According to perturbation theory (r²SCAN), Cu2CdSiS4 (Pmn21) has an electronic permittivity, as AMSET was given it of 6.7.

At the perturbation theory (r²SCAN) level, Ga2Mg2S3Te2 (P-3m1, trigonal) (temperature: 600, bands: hse06, carriers: holes, doping: 19) shows an electronic permittivity, as AMSET was given it of 6.5.

At the perturbation theory (r²SCAN) level, ordered In0.875Al0.125As (F-43m, cubic) shows an electronic permittivity, as AMSET was given it of 12.0.

According to perturbation theory (r²SCAN), rock-salt scandium mononitride has an electronic permittivity, as AMSET was given it of 10.2.

According to perturbation theory (r²SCAN), Mg3ZnTe4 (I-42m) (temperature: 600, bands: hse06, carriers: electrons, doping: 19) has an electronic permittivity, as AMSET was given it of 5.5.

According to perturbation theory (r²SCAN), AsGeSe (Pnna, orthorhombic) has an electronic permittivity, as AMSET was given it of 8.7.

According to perturbation theory (r²SCAN), C3Sc4 (I-43d, cubic) (temperature: 300, bands: hse06, carriers: electrons, doping: 19) has an electronic permittivity, as AMSET was given it of 16.5.

According to perturbation theory (r²SCAN), cadmium germanium nitride (CdGeN2) (Pna2_1, orthorhombic) has an electronic permittivity, as AMSET was given it of 6.1.

According to perturbation theory (r²SCAN), Mg2PbGeP4 (I-4) has an electronic permittivity, as AMSET was given it of 9.7.

According to perturbation theory (r²SCAN), CsKTe (P4/nmm) has an electronic permittivity, as AMSET was given it of 3.6.

At the perturbation theory (r²SCAN) level, Al2GeN4Zn (Pmn2_1, orthorhombic) (temperature: 900, bands: hse06, carriers: electrons, doping: 19) shows an electronic permittivity, as AMSET was given it of 4.8.

According to perturbation theory (r²SCAN), CuAlSnS4 (Imma) has an electronic permittivity, as AMSET was given it of 8.1.

At the perturbation theory (r²SCAN) level, BaMgP2Sr (Cmc2_1, orthorhombic) (temperature: 900, bands: hse06, carriers: electrons, doping: 19) shows an electronic permittivity, as AMSET was given it of 7.2.

At the perturbation theory (r²SCAN) level, 2H-copper scandium oxide (P6_3/mmc, hexagonal) (temperature: 300, bands: hse06, carriers: holes, doping: 19) shows an electronic permittivity, as AMSET was given it of 5.5.

At the perturbation theory (r²SCAN) level, Sc2Se2Te (Immm, orthorhombic) shows an electronic permittivity, as AMSET was given it of 9.5.

According to perturbation theory (r²SCAN), CaMgGeO4 (Pnma) has an electronic permittivity, as AMSET was given it of 3.0.